Simulation summary

HSE06 run on CdHg₂Zn₂Se₅ in R3m finished: electron effective mass m* = 0.07 m₀